Computed values

## ordered InP0.6As0.4 in R3m
GGA-PBEsol results
compression modulus: 61 GPa